DFT results

BaSr5Si2O10 (space group Fmm2) was studied in DFT-PBEsol (remark: doubtful), where its direction-averaged hole mass mh (harmonic mean) equals 1.204 m_e.

Within r2SCAN+D3(BJ), Ba3GeS4O (space group R3m, No. 160) (remark: doubtful) is found to have a direction-averaged hole mass mh (harmonic mean) of 1.584 m_e.

MgCdHgTe3 (space group Imm2, No. 44) was studied in DFT (r2SCAN), where its direction-averaged hole mass mh (harmonic mean) equals 0.230 m_e.

Na6OPo2 (space group P-3m1) was studied in MS-B86bl, where its direction-averaged hole mass mh (harmonic mean) equals 0.955 m_e.

CaPtAs2O8 (space group C2/m, No. 12) was studied in DFT (LDA) (remark: doubtful), where its direction-averaged hole mass mh (harmonic mean) equals 2.574 m_e.

Within DFT-PBEsol, Ag2HfCl6 (space group R-3, No. 148) (remark: doubtful) is found to have a direction-averaged hole mass mh (harmonic mean) of 2.003 m_e.

KTlS2 (space group P-6m2, No. 187) was studied in SCAN+rVV10, where its direction-averaged hole mass mh (harmonic mean) equals 1.274 m_e.

LaIn2O4I (space group P4/mmm) was studied in DFT (r2SCAN), where its direction-averaged hole mass mh (harmonic mean) equals 0.769 m_e.